Formula  Space group  measured  Method  Highest infrared-active longitudinal optical mode frequency [cm^-1]
ordered MgTe0.2Se0.8  P3m1  -  r2SCAN and r2SCAN+rVV10  337
ZnMg2SrF8  Cmmm  -  r²SCAN  598
TmPb2SbO6  R-3  -  r²SCAN  683
ZnO (zinc(II) oxide)  R3m  ZnO (wurtzite, P63mc): zone-centre LO phonon 574 cm⁻¹ (A1, bulk sample, Raman spectroscopy)  r²SCAN  563
La2Ba2Se5  Cmce  -  r2SCAN and r2SCAN+rVV10  212
Cu2Al2Se3S  C2  -  r²SCAN  448
Sr6TeSe5  C2/m  -  r2SCAN and r2SCAN+rVV10  201
KPrPdO3  C2/m  -  r²SCAN  711